{"formula": "Zn4Pd2La", "sg": "P42/mnm, no. 136", "xc": "r2SCAN", "plasma frequency [eV]": 4.54, "rms Fermi velocity [×10⁵ m/s]": 6.20, "resistivity times mean free path [×10⁻¹⁶ Ω m²]": 15.8, "lowest plasma frequency [eV]": 3.98, "highest plasma frequency [eV]": 5.48, "resistivity times mean free path along best axis [×10⁻¹⁶ Ω m²]": 11.1}
{"formula": "MoTeS", "sg": "P63mc, no. 186", "xc": "r2SCAN + spin-orbit coupling", "valence spin splitting [meV]": 0.00, "conduction spin splitting [meV]": 23}
{"formula": "CrYO4", "sg": "P21/c, no. 14", "xc": "r2SCAN+U", "net moment [μB/atom]": 0.17}
{"formula": "KCsGeSe3", "sg": "C2/m, no. 12", "xc": "HSE06", "theoretical least direct gap [eV]": 2.53, "theoretical band gap with spin-orbit coupling [eV]": 2.38}
{"formula": "BiGa2Au10", "sg": "P-1, no. 2", "xc": "r2SCAN", "theoretical band gap [eV]": 0.00}
{"formula": "CuBF4", "sg": "P21/c, no. 14", "xc": "r2SCAN", "quadrupole coupling size (B) [MHz]": 0.494, "highest NQR line (B) [MHz]": 0.272}
{"formula": "Pt3Ir3Zr10", "sg": "P-62m, no. 189", "xc": "r2SCAN", "mean interband ε2 from 800 to 2500 nm": 38}
{"formula": "Al5Ga3La2", "sg": "Ibam, no. 72", "xc": "r2SCAN", "wavelength (dip in reflectance) [nm]": 510, "reflectance (dip in reflectance) [%]": 58}
{"formula": "Al2Ag2TeSe3", "sg": "C2, no. 5", "xc": "r2SCAN+rVV10", "energy of formation [eV/atom]": -0.62}
{"formula": "Al2PdSr2", "sg": "C2/c, no. 15", "xc": "r2SCAN", "electrons per atom (filled shells, Pd 4d)": 9.5, "band centre from the Fermi level (filled shells, Pd 4d) [eV]": -3.46, "electrons per atom (filled shells, Al 3p)": 2.7, "band centre from the Fermi level (filled shells, Al 3p) [eV]": -1.91}
{"formula": "WScN3", "sg": "P21/m, no. 11", "xc": "r2SCAN", "theoretical least direct gap with spin-orbit coupling [eV]": 1.47}
{"formula": "La5Ge6", "sg": "Cmmm, no. 65", "xc": "r2SCAN", "elastic constant (C44) [GPa]": 38.6, "elastic constant (C55) [GPa]": 65.2, "elastic constant (C66) [GPa]": 20.2}